{"compound": "reaction Ir(EtCp)(cod)* → Ir(EtCp)* + cod* on Ir(111) precovered with 5.0 O per nm²", "system": "1.61 nm² cell, cod: 1,5-cyclooctadiene", "method": "RPBE//rev-vdW-DF2", "remark": "the barrier may be too high, as the path starts above the reactants' lowest state; DFT didn't follow the whole path; the clean surface's value is doubtful", "transition-state energy relative to that on the clean surface, both referenced to the gas phase [eV]": 0.02}